HSE run on beta-Ga2O3 (space group C2/m), Al at an interstitial site, charge state +3 finished: Al–O distance (5th to 6th nearest O atoms) = 2.17 Å, radial spring constant between aluminum and the 5th to 6th closest oxygen atoms = -2.4 eV/Å², distance between Al and its nearest Ga neighbour = 2.50 Å, Al–Ga stretching force constant for the nearest Ga atom = 8.1 eV/Å²